Calculated properties

* (110) triclinic BaSrLaBiO₆ surface (P1̄): r2SCAN+rVV10 surface energy 1.09 J/m2
* (100) triclinic Ba₈CrRh₇F₄₀ surface (P1̄): r2SCAN surface energy 0.45 J/m2
* monoclinic niobium diphosphide (NbP₂) (C2/m), (101̄) face: r2SCAN surface energy 1.23 J/m2
* (011) trinickel diborate kotoite surface: r2SCAN surface energy 0.86 J/m2
* (010) orthorhombic Gd₁₁BiAl₂₀O₄₈ surface (F222): r2SCAN surface energy 1.86 J/m2
* (100) monoclinic Al₃AsTe₃ surface (Cm): r2SCAN+rVV10 surface energy 0.55 J/m2
* (102̄) triclinic Cu₅Au₄Al surface (P1̄): r2SCAN surface energy 1.15 J/m2
* (011) triclinic HfSn₁₅H₆₄ surface (P1): r2SCAN+rVV10 surface energy 0.08 J/m2